Simulation summary

Formula & Symmetry & System & Method & Remark & Result \\
\hline
(001)-oriented monoclinic Al4 Cu2 Ti3 surface & C2/m, monoclinic & 20.3 Å thick & optB88-vdW & - & density of states within about 0.2 eV of the Fermi level 0.623 states/eV per atom \\
monoclinic Al1 O3 V1 & P21/m, monoclinic & - & LDA & not the ground state; doubtful: it includes the strain energy of another functional's geometry & formation energy -2.76 eV/atom \\